At the r2SCAN + SOC level, electrons in Zn8TeSe7 [F-43m] shows a Seebeck coefficient S at T = 900 K and doping concentration 1e+18 cm⁻³ of -379 μV K⁻¹, a Seebeck coefficient S at T = 900 K and doping concentration 1e+19 cm⁻³ of -194 μV K⁻¹ and a Seebeck coefficient S at T = 900 K and doping concentration 1e+20 cm⁻³ of -67 μV K⁻¹.

At the HSE06 + SOC level, electrons in PbZrO3 [P21/c] shows a Seebeck coefficient S at T = 900 K and doping concentration 1e+18 cm⁻³ of -744 μV K⁻¹, a Seebeck coefficient S at T = 900 K and doping concentration 1e+19 cm⁻³ of -546 μV K⁻¹, a Seebeck coefficient S at T = 900 K and doping concentration 1e+20 cm⁻³ of -348 μV K⁻¹ and a Seebeck coefficient S at T = 900 K and doping concentration 1e+21 cm⁻³ of -155 μV K⁻¹.